DFT results

aminated m-HfO2(001) (3.8 μ-NH2 and 3.8 μ-OH per nm²), reaction O-H* + MoO2Cl2 → O-MoO2Cl* + HCl at a full inhibitor layer of aniline (bound by aniline + NH2* → C6H6N* + NH3; 3.8 per nm²), 1.06 nm² surface unit cell, gas-phase pressure of 10 Pa / transition-state theory on optB88-vdW//r²SCAN+rVV10 (remark: not checked against measurements; from a constrained structure, not a true saddle; other bonds change too; the slab has a lower form; with estimated vibrations) / log10 of the site-normalized net reaction rate in s⁻¹ at 250 °C, with competing channels neglected -12.6 / log10 of the site-normalized net reaction rate in s⁻¹ at 400 °C, with competing channels neglected -10.0 / log10 of the site-normalized net reaction rate in s⁻¹ at 550 °C, with competing channels neglected -8.3
wurtzite-type CoO(0001) surface with a bridging OH coverage of 5.7 nm⁻² (model of the native oxide of Co), tricarbonyl(trimethylenemethane)ruthenium adsorbed on a full inhibitor layer of butanethiol (bound by BuSH + OH* → C4H9S* + H2O; 5.7 per nm²), 1.40 nm² surface unit cell, gas-phase pressure of 10 Pa / transition-state theory on optB88-vdW//r²SCAN+rVV10 (remark: not checked against measurements; this method nearly closes the oxide's gap; with estimated vibrations) / log10(θ) at adsorption-desorption equilibrium for the intact molecule, 250 °C, reactions ignored -9.6
bare TiN(100) slab, reaction GaMe3 → GaMe2* + Me* (GaMe3 = trimethylgallium) at a full inhibitor layer of aniline (bound by aniline → C6H6N* + ½ H2; 4.5 per nm²), less one molecule per cell,, 1.78 nm² surface unit cell, gas-phase pressure of 10 Pa / transition-state theory on optB88-vdW//r²SCAN+rVV10 (remark: not checked against measurements; from a constrained structure, not a true saddle; the product can fall back, so it assumes a further step that takes 1 s; with estimated vibrations) / log10 of the site-normalized net reaction rate in s⁻¹ at 150 °C, with competing channels neglected -10.8 / log10 of the site-normalized net reaction rate in s⁻¹ at 250 °C, with competing channels neglected -11.6 / log10 of the site-normalized net reaction rate in s⁻¹ at 350 °C, with competing channels neglected -12.2
bare W(110) slab, inhibitor layer of (tert-butyl)(dimethylamino)dimethylsilane (bound by SiMe2(tBu)(NMe2) → SiC8H20N* + ½ H2), surface cell area 1.48 nm², 0.7 molecules nm⁻² / r²SCAN+rVV10 (remark: its electronic state is in doubt) / work function (WF) 3.79 eV
bare Ru(0001), reaction Ru(acac)2(CO)2 → Ru(acac)2(CO)* + CO* (Ru(acac)2(CO)2 = bis(acetylacetonato)dicarbonylruthenium) at a full inhibitor layer of bis(dimethylamino)dimethylsilane (bound by SiMe2(NMe2)2 → SiC6H17N2* + ½ H2; 1.9 per nm²), less one molecule per cell,, 1.57 nm² cell, gas at 10 Pa / transition-state theory on r²SCAN+rVV10 (remark: not checked against measurements; the product can fall back, so it assumes a further step that takes 1 s; with estimated vibrations) / log10 of the site-normalized net reaction rate in s⁻¹ at 150 °C, with competing channels neglected 4.0 / log10 of the site-normalized net reaction rate in s⁻¹ at 250 °C, with competing channels neglected 3.7 / log10 of the site-normalized net reaction rate in s⁻¹ at 350 °C, with competing channels neglected 3.4
a-Al2O3 (F coverage: 7.2 nm⁻²), reaction [C6H6N]H* + Hf(NMe2)4 → [C6H6N]Hf(NMe2)3* + HNMe2 (Hf(NMe2)4 = tetrakis(dimethylamido)hafnium) at a full inhibitor layer of aniline (bound by aniline → aniline*; 0.9 per nm²), 1.11 nm² surface unit cell, gas-phase pressure of 10 Pa / transition-state theory on ωB97M-V//r²SCAN+rVV10 (remark: not checked against measurements; an unconfirmed saddle; one patch of a glass that a learned potential made; the slab has a lower form; with estimated vibrations) / log10 of the site-normalized net reaction rate in s⁻¹ at 150 °C, with competing channels neglected 2.9 / log10 of the site-normalized net reaction rate in s⁻¹ at 250 °C, with competing channels neglected 3.9 / log10 of the site-normalized net reaction rate in s⁻¹ at 350 °C, with competing channels neglected 2.9
a-Si3N4 with 4.3 F/nm² and 4.3 NH/nm², reaction N-H* + Hf(NEtMe)4 → N-Hf(NEtMe)3* + HNEtMe (Hf(NEtMe)4 = tetrakis(ethylmethylamido)hafnium), 1.16 nm² surface unit cell / rev-vdW-DF2//r²SCAN+rVV10 (remark: r2SCAN+rVV10 missed its lab check on barriers; crowded by its periodic images; its edge-sharing tetrahedra may be unusually reactive; one patch of a glass that a learned potential made; the slab has a lower form) / surface reaction barrier starting from the adsorbed state 0.61 eV / transition-state level, with the zero of energy at the separated reactants -0.49 eV
hydroxylated monoclinic ZrO2(-111), with 4.5 bridging OH per nm², carrying the product of O-H* + MoO2(acac)2 → O-MoO2(acac)* + Hacac, reaction MoO2(acac)* + H2 → MoHO2* + Hacac, 1.33 nm² cell, gas at 10 Pa / transition-state theory on r²SCAN+rVV10 (remark: not checked against measurements) / log10 of the site-normalized net reaction rate in s⁻¹ at 150 °C, with competing channels neglected -13.7 / log10 of the site-normalized net reaction rate in s⁻¹ at 250 °C, with competing channels neglected -10.5 / log10 of the site-normalized net reaction rate in s⁻¹ at 350 °C, with competing channels neglected -8.4 / log10 of the site-normalized net reaction rate in s⁻¹ at 450 °C, with competing channels neglected -6.8
amorphous SiO2 with 4.1 OH per 100 Å² of surface, reaction [C2H3O2]* + CoCp(CO)2 → [C2H3O2]Co(C5H5)(CO)* + CO (CoCp(CO)2 = dicarbonyl(cyclopentadienyl)cobalt) at a full inhibitor layer of acetic acid (bound by AcOH + OH* → C2H3O2* + H2O; 3.4 per nm²), 1.45 nm² surface unit cell / HSE06-D3(BJ)//r²SCAN+rVV10 (remark: not checked against measurements; an unconfirmed saddle; its electronic state is in doubt; one patch of a glass that a learned potential made; the slab has a lower form) / transition-state level, with the zero of energy at the separated reactants 1.16 eV / surface reaction barrier starting from the adsorbed state 1.82 eV
H-passivated Si(100)-2×1 with each dimer atom bonded to one H, reaction Si-H* + SnCl4 → Si-SnCl3* + HCl, 1.18 nm² surface unit cell / optB88-vdW//r²SCAN+rVV10 (remark: not checked against measurements) / ΔEr for forming the adsorbed products from the non-interacting reactants -0.76 eV / desorption energy of the gaseous by-product 0.30 eV
disordered RuO2 adlayer on Ru(0001) with surface OH coverage of 3.8 per nm² (model of native RuOx on Ru), reaction C2H3O2* → CH3* + CO2 at a full inhibitor layer of acetic acid (bound by AcOH + OH* → C2H3O2* + H2O; 3.8 per nm²), 1.57 nm² surface unit cell / transition-state theory on rev-vdW-DF2//r²SCAN+rVV10 (remark: r2SCAN+rVV10 missed its lab check on layers' densities and losses; a higher saddle may lie on the way; a structure isn't fully relaxed; faster ways of decomposing weren't searched; its electronic state is in doubt; one patch of a glass that a learned potential made; the loss may only thin the layer) / log10 of the site-normalized net reaction rate in s⁻¹ at 150 °C, with competing channels neglected -9.1 / log10 of the site-normalized net reaction rate in s⁻¹ at 250 °C, with competing channels neglected -4.7 / log10 of the site-normalized net reaction rate in s⁻¹ at 350 °C, with competing channels neglected -1.8 / log10 of the site-normalized net reaction rate in s⁻¹ at 450 °C, with competing channels neglected 0.3
bare Rh(111), reaction SiMe3(NMe2) → C5H14NSi* + H* (by C-H scission; SiMe3(NMe2) = (dimethylamino)trimethylsilane), 0.99 nm² cell / rev-vdW-DF2//r²SCAN+rVV10 (remark: not checked against measurements; its electronic state is in doubt; r2SCAN+rVV10's magnetism here may be an artefact) / reaction energy with the products still adsorbed and the surface annealed, referenced to the separated reactants -1.50 eV